Calculated properties

At the r2SCAN level, MoAs2Se (P-1) shows a density of 6.36 g/cm³, a decomposition energy ΔEd (compound minus competing phases) of 26 meV/atom, an E_coh of 3.83 eV/atom and an electronic DOS g(EF) of 0.11 per eV per atom.
According to r2SCAN, a (110)-oriented surface of Gd2CaO3 (I4/mmm) has a WF of 3.14 eV.
At the r2SCAN level, Zr2CoGeTe2 (P-4m2) shows an average volume per atom of 22.9 Å^3/atom.
According to r2SCAN, minrecordite (CaZnC2O6) has a density of 3.50 g/cm³, a decomposition energy ΔEd (compound minus competing phases) of 1 meV/atom and an E_coh of 5.59 eV/atom. Experimentally, CaZnC2O6 (R-3) has a density of 3.45 g/cm³ (minrecordite, dolomite type, specific gravity).
At the r²SCAN+U level, MnKO4 (Pnma) shows a net magnetization of 0.00 Bohr magnetons per atom.
At the r²SCAN+rVV10 level, SnHgAs2 (P-4m2) shows a bulk modulus B0 of 57 GPa.
At the r2SCAN level, layered perovskite Sr2RuO4 (I4/mmm) shows an elongation of the equilibrium crystal shape of 1, a flatness of the crystal's equilibrium form of 1.17, a percentage area of the main crystallographic form in the equilibrium habit of 40 %, an area-weighted mean surface energy from the Wulff construction of 0.93 J/m2 and an E_f of a 5 nm nanoparticle of -2.241 eV/atom.
At the r2SCAN level, ThBa3B24 (Im-3m) shows an average volume per atom of 10.7 Å^3/atom.
At the r²SCAN+rVV10 level, Au2Y (I4/mmm) shows a calculated electronic band gap of 0.00 eV.
At the GW (G0W0 from r²SCAN) level, Ga5Be2P5Se2 (Imm2) (start: r²SCAN) shows a calculated electronic band gap of 2.50 eV.
At the r2SCAN level, the (0001) surface of NaTi12B6N6S6 (P-62m) shows a WF of 2.01 eV.
At the r2SCAN level, a (10-11)-oriented surface of IrB2 (P63/mmc) (slab: large) shows a H adsorption energy (r2SCAN) of -0.49 eV, a S adsorption energy (r2SCAN) of -0.81 eV and an E_ads(H) − E_ads(S) (r2SCAN) of 0.32 eV.
At the r2SCAN level, In2Zn3O6 (R3m) shows a bulk modulus B0 of 151 GPa.
At the r2SCAN level, ordered Ba0.5Sr0.5Sc4Ru3Sb (P4mm) shows an area-weighted mean surface energy from the Wulff construction of 0.61 J/m2, a percentage area of the main crystallographic form in the equilibrium habit of 73 %, a flatness of the crystal's equilibrium form of 4.97, an elongation of the equilibrium crystal shape of 1, an equilibrium crystal shape (ECS) sphericity Ψ of 0.62 and an E_f of a 5 nm nanoparticle of -0.607 eV/atom.
At the r2SCAN level, a (0001)-oriented surface of Cu2Ni2Mn2MgSc2Sb5 (R3m) (remark: on the Mg side of (0001), N next to Mg, H to Cu) shows a DFT-r2SCAN reaction barrier for NH3 dissociation starting from the free molecule and clean surface of 0.12 eV, an Ea(NH3* dissociation, r2SCAN) of 1.04 eV and a DFT-r2SCAN transition-state energy for bond cleavage in NH3 of 0.12 eV.
According to r2SCAN, V3GdO6 (Pnma) has a density of 6.21 g/cm³, a decomposition energy ΔEd (compound minus competing phases) of 15 meV/atom and an E_coh of 6.45 eV/atom.
According to r²SCAN+rVV10, the (11-1) surface of Cs6TlPb5Br18 (P-1) has a specific surface energy of 0.23 J/m2.
According to r2SCAN, Ga4Zr5Si (Cmcm) has a density of 6.71 g/cm³, a decomposition energy ΔEd (compound minus competing phases) of 14 meV/atom, an E_coh of 5.22 eV/atom and an electronic DOS g(EF) of 0.54 per eV per atom.
At the LDA against the same structure relaxed again level, YAl2 (I41/amd) (compare: structure) shows a relative energy ΔE_LDA with respect to the trial's reported lower-energy structure of 150 meV/atom.
At the HSE06 level, TiMg7O9 (I4/mcm) shows a calculated electronic band gap of 5.33 eV.
At the r2SCAN level, a (101)-oriented surface of CdCa3O4 (C2/m) shows a specific surface energy of 0.78 J/m2.
According to r2SCAN, a (100)-oriented surface of Al2ZnGeN4 (Pmn21) has a specific surface energy of 2.21 J/m2.
At the r2SCAN level, MoNb2Na2O6 (C2221) shows a density of 5.51 g/cm³, a decomposition energy ΔEd (compound minus competing phases) of 40 meV/atom and an E_coh of 5.87 eV/atom.
According to r²SCAN+rVV10, (SF6)(F2) (C2/c) has a density of 2.72 g/cm³, a decomposition energy ΔEd (compound minus competing phases) of 7 meV/atom and an E_coh of 2.67 eV/atom.
According to r2SCAN, Yb2HfTa2C5 (R-3m) (remark: the magnetic order is undecided) has a maximum atomic magnetic moment μ_max of 0.65 μ_B, a μ0M of 0.00 T, an absolute spin polarisation at the Fermi level of 0.00 % and a lowest energy among non-FM spin configurations, referenced to FM of -4 meV per magnetic atom.
At the r2SCAN level, PbIn3AuLi (Cmcm) shows a modulus of elasticity in shear of 10 GPa and an E of 28 GPa.
At the r²SCAN+D4 level, Ta2Sb3S4 (P-1) shows a bulk modulus B0 of 39 GPa.
According to r2SCAN, a (0001)-oriented surface of NbAlO3 (P-6m2) has an ionisation energy of 4.69 eV.
At the r²SCAN+rVV10 level, the (11-1) surface of Ag8Hg3RhSn4Te8Se8 (C2) shows a specific surface energy of 0.40 J/m2.
According to r²SCAN+rVV10, B4AsP3 (I-42m) has an average volume per atom of 12.1 Å^3/atom.
At the r2SCAN level, Cd4PdMg5Si10P20 (I-4) shows a ΔEf of -0.39 eV/atom.
At the PET-MAD, on structures that it relaxed and DFT didn't level, a (110)-oriented surface of FeCo2Si (Fm-3m) (remark: on (110), next to Co and Fe) shows a ΔE‡(CO* dissociation, MLIP//MLIP) of 1.87 eV and a transition-state energy for CO dissociation (MLIP energies and geometries) of -0.48 eV.